formula & theory & N-H distance in the transition state (breaking bond) [Å] & O-H distance in the transition state (forming bond) [Å] & magnitude of the transition state's imaginary frequency (rigid slab) [cm-1] & net Bader charge on the adsorbate in the transition state [e] & zero-point correction to the forward barrier [eV] \\
\hline
reaction step Ta(CH$_{3}$O)$_{4}$(NH$_{2}$)(ad) → Ta(CH$_{3}$OH)(CH$_{3}$O)$_{3}$(NH)(ad) over ε-TaN(10$\bar{1}$1) with nitrogen termination & rev-vdW-DF2 & 1.30 & 1.23 & 1152 & -0.89 & -0.13 \\